ωB97X-D3(BJ) run on complex formed between IrCl(CO)₃ and SiH₃ prior to the gas-phase abstraction yielding Ir(CO)₃ and SiH₃Cl, total electron spin 1/2 finished: S_rel (298 K, 1 bar, separated reactants as zero) = -152.9 J/(mol K), Ir–Si bond length (additional bond between the reactants) = 2.40 Å, bond order (Mayer) of the additional Ir···Si bonding interaction between the reactants = 0.76, sum of Hirshfeld charges on the atoms of the first reactant = 0.04 e, fragment spin population of reactant 1 = 0.83
ωB97X-D3(BJ) run on reactant complex of the gas-phase ligand exchange Sb(N(CH3)2)3 + Zn(C2H5)2 → Sb(N(CH3)2)2(C2H5) + Zn(N(CH3)2)(C2H5), spin singlet finished: S_rel (298 K, 1 bar, separated reactants as zero) = -201.6 J/(mol K), N–Zn bond length (additional bond between the reactants) = 2.39 Å, bond order (Mayer) of the additional N···Zn bonding interaction between the reactants = 0.14, sum of Hirshfeld charges on the atoms of the first reactant = 0.24 e
ωB97X-D3(BJ) run on reactant-side complex (gas-phase oxidative addition, RuCl₂(CO)₂ + SiH₂Cl₂ → RuH(SiHCl₂)Cl₂(CO)₂), spin singlet finished: S_rel (298 K, 1 bar, separated reactants as zero) = -163.1 J/(mol K), Ru–Cl bond length (additional bond between the reactants) = 2.47 Å, bond order (Mayer) of the additional Ru···Cl bonding interaction between the reactants = 0.41, Cl–Si bond length (additional bond between the reactants) = 2.98 Å, bond order (Mayer) of the additional Cl···Si bonding interaction between the reactants = 0.16, sum of Hirshfeld charges on the atoms of the first reactant = -0.11 e
ωB97X-D3(BJ) run on reactant-side complex (gas-phase oxidative addition, Rh(CH₂CHCH₂)(CO)₂ + PH₃ → RhH(CH₂CHCH₂)(PH₂)(CO)₂), spin singlet finished: S_rel (298 K, 1 bar, separated reactants as zero) = -150.2 J/(mol K), sum of Hirshfeld charges on the atoms of the first reactant = -0.09 e